Crystal, Case, Method, Remark, Result
gaseous In(vinyl)2, name: divinylindium, B2GP-PLYP-D3(BJ)//ωB97X-D3(BJ), not checked against measurements, vertical ionization energy 6.97 eV; adiabatic ionization energy 5.90 eV; vertical electron affinity 1.01 eV; adiabatic electron affinity 1.56 eV; anion vertical detachment energy 1.89 eV
gaseous Rh(NH3), name: amminerhodium, PBE0-D3(BJ)//ωB97X-D3(BJ), not checked against measurements, vertical ionization energy 5.95 eV; adiabatic ionization energy 5.97 eV